Computed values

With linear response in r2SCAN, we obtain for CrB-type SrSi an electron-phonon coupling strength from r²SCAN with any correction for spin-orbit interaction of 0.18.